Q: What does harmonic transition-state theory on optB88-vdW//rev-vdW-DF2 give for the reaction Co(acac)2* → Co(CH3C(O)CHC(CH2)O)(acac)* + H* on Co/Si-terminated CoSi(100) precovered with 14.1 Si per nm² (1.56 nm² cell, acac: acetylacetonate) (remark: the same calculation in rev-vdW-DF2 missed its lab check on clean surfaces' barriers; the surface itself rearranges; may be too fast, as any rise to the separated fragments isn't counted)?
A: The log10 of the reaction probability per collision from the gas (300 °C) is 0.0.

Task: estimate the harmonic transition-state theory on RPBE//rev-vdW-DF2 result for the reaction Mo((CH3)3CN)2(N(CH3)2)2* → Mo((CH3)3CN)2(N(CH3)2)* + N(CH3)2* on Mo(321) precovered with 5.4 CH3 per nm² (1.67 nm² cell) (remark: the barrier may be far too high, as the path may not begin at the reactant's lowest pose; the saddle has no imaginary mode on a rigid slab; the layer rearranges into a higher form than its reference, and a lower one may exist; the search may have missed a lower arrangement of the layer; may be too fast, as any rise to the separated fragments isn't counted).
Answer: log10 of the reaction probability per collision from the gas (300 °C, if the layer doesn't block it) -56.2

Task: estimate the harmonic transition-state theory on optB88-vdW//rev-vdW-DF2 result for the reaction HI* → H* + I* on Ru(0001) precovered with 2.5 acac per nm² (1.59 nm² cell, acac: acetylacetonate) (remark: the same calculation in rev-vdW-DF2 missed its lab check on clean surfaces' barriers; the layer rearranges into a higher form than its reference, and a lower one may exist; a lower path, on which other bonds change too, may exist; any barrier to entering the layer is left out; the saddle is mainly another motion than the bond's breaking).
Answer: log10 of the reaction probability per collision from the gas (300 °C, if the layer doesn't block it) -1.6

Q: What does harmonic transition-state theory on rev-vdW-DF2 give for the Ir(hfac)(CO)2* → Ir(hfac)(CO)* + CO* step on an iridium(111) surface precovered with 7.4 silicon atoms per nm² (1.61 nm² cell, hfac: hexafluoroacetylacetonate) (remark: this method missed its lab check on clean surfaces' barriers; the barrier may be too high, as the path starts above the reactants' lowest state; may be too fast, as any rise to the separated fragments isn't counted)?
A: The log10 of the reaction probability per collision from the gas (300 °C) is 0.0.

Task: estimate the harmonic transition-state theory on optB88-vdW//rev-vdW-DF2 result for the elementary step HCOOH* → CHOH* + O* on Rh(111) precovered with 1.3 cyclopentadienyl groups per nm² (1.57 nm² surface supercell) (remark: the same calculation in rev-vdW-DF2 missed its lab check on clean surfaces' barriers; any barrier to entering the layer is left out).
Answer: log10 of the reaction probability per collision from the gas (300 °C, if the layer doesn't block it) -6.2

Q: What does harmonic transition-state theory on rev-vdW-DF2 give for HI_ad → H_ad + I_ad on WSi2(112) (tetragonal, Si termination, preadsorbed Cl at 4.8 nm⁻²) (1.24 nm² surface supercell) (remark: this method missed its lab check on clean surfaces' barriers; any barrier to entering the layer is left out)?
A: The log10 of the reaction probability per collision from the gas (300 °C, if the layer doesn't block it) is -3.5.

Task: estimate the harmonic transition-state theory on rev-vdW-DF2 result for dissociation of adsorbed Si3H8 into adsorbed SiH3SiHSiH3 and adsorbed H on Ni-terminated δ-Ni2Si(100), axes ordered b < a < c, at a CO precoverage of 5.7 nm⁻² (1.05 nm² surface supercell) (remark: this method missed its lab check on clean surfaces' barriers).
Answer: log10 of the reaction probability per collision from the gas (300 °C, if the layer doesn't block it) 0.0

Task: estimate the harmonic transition-state theory on rev-vdW-DF2 result for the reaction SiH2Cl2* → SiHCl2* + H* on Si-terminated CoSi2(111) precovered with 2.7 Me-amd per nm² (1.49 nm² cell, Me-amd: N,N'-dimethylacetamidinate) (remark: this method missed its lab check on clean surfaces' barriers; the layer has a lower arrangement that the search missed; any barrier to entering the layer is left out).
Answer: log10 of the reaction probability per collision from the gas (300 °C, if the layer doesn't block it) 0.0

Q: What does harmonic transition-state theory on rev-vdW-DF2 give for the reaction Ni(EtCp)2* → Ni(EtCp)* + (EtCp)* on Al/Ni-terminated NiAl(110) precovered with 11.0 H per nm² (1.64 nm² surface supercell) (remark: this method missed its lab check on clean surfaces' barriers; any barrier to entering the layer is left out; may be too fast, as any rise to the separated fragments isn't counted)?
A: The log10 of the reaction probability per collision from the gas (300 °C, if the layer doesn't block it) is -4.6.

Q: What does harmonic transition-state theory on RPBE//rev-vdW-DF2 give for the reaction Ru(acac)3* → Ru(CH3C(O)CC(CH3)O)(acac)2* + H* on Al-terminated RuAl(100) precovered with 11.2 H per nm² (1.61 nm² cell, acac: acetylacetonate) (remark: the barrier may be far too high, as the path may not begin at the reactant's lowest pose; any barrier to entering the layer is left out; may be too fast, as any rise to the separated fragments isn't counted)?
A: The log10 of the reaction probability per collision from the gas (300 °C, if the layer doesn't block it) is -22.9.

Q: What does harmonic transition-state theory on optB88-vdW//rev-vdW-DF2 give for AlI3* → AlI2* + I* over Al-terminated Al3Ti(110) in the presence of 3.6 N(CH3)2 per nm² (1.4 nm² surface supercell) (remark: the same calculation in rev-vdW-DF2 missed its lab check on clean surfaces' barriers; the barrier may be too high, as the path starts above the reactants' lowest state; the saddle has no imaginary mode on a rigid slab; the layer rearranges into a higher form than its reference, and a lower one may exist; may be too fast, as any rise to the separated fragments isn't counted)?
A: The log10 of the reaction probability per collision from the gas (300 °C, if the layer doesn't block it) is -1.9.

Q: What does harmonic transition-state theory on rev-vdW-DF2 give for the reaction Pt(CH2CHCH2)2* → Pt(CH2CHCH2)(CH2CHCH)* + H* on Si-terminated PtSi(011) (axes b < a < c) precovered with 3.8 CH2CHCH2 per nm² (1.58 nm² surface supercell) (remark: this method missed its lab check on clean surfaces' barriers; the layer rearranges into a higher form than its reference, and a lower one may exist; any barrier to entering the layer is left out; may be too fast, as any rise to the separated fragments isn't counted)?
A: The log10 of the reaction probability per collision from the gas (300 °C, if the layer doesn't block it) is 0.0.